Crystal  Symmetry  Theory  Remark  Result
La5 Sb4 Te1  Immm  r²SCAN+rVV10  -  stiffness coefficient c44 20.7 GPa; stiffness coefficient c55 63.8 GPa; stiffness coefficient c66 20.9 GPa
As1 O4 Ti1  Cm  r²SCAN+U  -  O 2p orbital occupancy per atom 4.9; occupied O 2p band centre relative to the VBM -2.61 eV
Sc4AsSe3  Cmmm  r2SCAN meta-GGA  -  volume-normalised absorption cross-section of a small spherical particle in water over 400–700 nm 16 μm²/μm³; volume-normalised absorption cross-section of a small spherical particle in water over 700–1350 nm 23 μm²/μm³
C11H13CrNO5S  P-1  r²SCAN+rVV10  -  avg. Bader charge (N) -1.29 e; avg. Bader charge (H) 0.10 e; avg. Bader charge (Cr) 1.25 e; avg. Bader charge (C) 0.44 e; avg. Bader charge (O) -1.23 e; avg. Bader charge (S) 0.06 e
C15H17ClN2O  P-1  r²SCAN+rVV10  -  stiffness coefficient c24 2.3 GPa; stiffness coefficient c25 -0.5 GPa; stiffness coefficient c26 -1.6 GPa; stiffness coefficient c34 0.1 GPa; stiffness coefficient c35 2.3 GPa; stiffness coefficient c36 -0.8 GPa
RbCmP4O12  C2/c  r2SCAN meta-GGA  -  cell volume per atom 13.9 A^3/atom
Fe1 Ge1 S1  P21/c  HSE06 hybrid DFT  -  computed Eg (direct) 1.49 eV; computed band gap with SOC 1.45 eV
Al1 Fe1 Mn1 Nb1  F-43m  r2SCAN meta-GGA  -  stiffness coefficient c11 189 GPa; stiffness coefficient c12 121 GPa; stiffness coefficient c44 106 GPa
B1 Pd4  C2/c  r2SCAN meta-GGA  -  Pd-4d N(EF) per eV per Pd atom 0.21; B-2p N(EF) per eV per B atom 0.14
chromium orthoniobate  Pbcn  r²SCAN+U  -  avg. Bader charge (Cr) 1.93 e; avg. Bader charge (Nb) 2.87 e; avg. Bader charge (O) -1.20 e
C2H2KN9  P21/c  r²SCAN+rVV10  -  B0 22 GPa
CmS2  P21/c  HSE06 hybrid DFT  -  computed Eg (direct) 1.30 eV; computed band gap with SOC 1.28 eV
Ag2 Fe1 Pd9  P4/mmm  r2SCAN meta-GGA  -  magnetization 0.36 T; spin polarization P at the Fermi energy -41 %
B4 Ta2 Zr1  Immm  r2SCAN meta-GGA  -  unscreened intraband plasma energy 4.14 eV; minimum principal-axis bare plasma energy ħω_p,min 3.93 eV; lowest volume plasmon energy Ep 22.70 eV; solar energy absorption of an opaque layer 43 %; daylight transmission at 10 nm thickness 23 %; width of the energy range where the principal components of Re ε differ in sign 0.00 eV
C13H18N2O5  P21  r²SCAN+rVV10  -  shortest H–O bond length 0.98 angstrom; shortest C–H bond length 1.08 angstrom; shortest C–O bond length 1.25 angstrom; shortest C–N bond length 1.33 angstrom; C–C nearest-neighbor distance 1.39 angstrom
Ba3 Se8 Ta2  P2  r²SCAN+rVV10  -  ΔE(VB1–VB2) 0.08 eV
Ga2 Zn1 Zr2  Fdd2  r2SCAN meta-GGA  -  density of states at the Fermi energy 0.61 per eV per atom
F6 Na1 Pd1 Tl1  P42nm  r²SCAN shifted to the HSE06 gap  -  refractive index at 589 nm (E ⊥ c) 1.67; c-axis refractive index at 589 nm 1.69
LuScN2  R-3m  r2SCAN meta-GGA  -  me* 0.21 m_0
molybdenum(IV) telluride  P-6m2  r²SCAN+rVV10  -  me* in the ab plane 0.65 m_0; electron effective mass along the c axis 0.90 m_0
K2 Na1 Np1 O4  P2/m  r2SCAN meta-GGA  -  formation energy per atom -2.50 eV per atom
Al2 Mn1 Sc8  Immm  r2SCAN meta-GGA  -  shortest Sc–Mn bond length 2.62 angstrom; shortest Sc–Al bond length 3.03 angstrom; Sc–Sc nearest-neighbor distance 3.03 angstrom
Al2 Au1 Ba1  Cmcm  r2SCAN meta-GGA  -  avg. Bader charge (Ba) 1.19 e; avg. Bader charge (Au) -3.16 e; avg. Bader charge (Al) 0.99 e
Ra2NpS6  P42/nmc  r²SCAN+rVV10  -  μ_Np 2.95 Bohr magnetons
Ni2Pt6Au  C2/m  r2SCAN meta-GGA  -  Ni-3d N(EF) per eV per Ni atom 0.37; Pt-5d N(EF) per eV per Pt atom 0.68; Au-5d N(EF) per eV per Au atom 0.21
Bi1 Cd2 Fe1 O6  P21/c  r²SCAN+U  -  cell volume per atom 12.1 A^3/atom
Ni1 Sb1 Sr1  P63/mmc  r²SCAN+rVV10  -  size of the spin moment per nickel atom with spin-orbit interaction included 0.31 Bohr magnetons; net spin magnetic moment including spin–orbit interaction 0.42 μB per formula unit
Au1 Ge1 Te3  C2/m  r²SCAN+rVV10  -  occupied Te 5s band center relative to the Fermi level -11.59 eV; Te 5p orbital occupancy per atom 4.2; occupied Te 5p band center relative to the Fermi level -3.16 eV
Pt4 Si3 Sn1 Sr2  P-4m2  r2SCAN meta-GGA  -  width of the energy range where the principal components of Re ε differ in sign 0.00 eV; mean ε2 over 800–2500 nm (interband only, no Drude term) 37
Ni3RhZn  P21/m  r2SCAN meta-GGA  -  avg. Bader charge (Ni) 0.01 e; avg. Bader charge (Rh) -0.40 e; avg. Bader charge (Zn) 0.36 e
SrPd2In  Pmmn  r2SCAN meta-GGA  metallic, and in good metals electrons carry most of the heat  Pugh ratio (K/G) 2.39; longitudinal sound velocity vL 3.33 km s⁻¹; transverse wave speed cT 1.72 km s⁻¹; Debye velocity 1.93 km s⁻¹; Debye temp. 200 K; minimal lattice thermal conductivity (k_min) 0.46 W m⁻¹ K⁻¹
BiThTe  P4/nmm  r²SCAN+rVV10  -  volume-normalised absorption cross-section of a small spherical particle in water over 400–700 nm 11 μm²/μm³; volume-normalised absorption cross-section of a small spherical particle in water over 700–1350 nm 9.6 μm²/μm³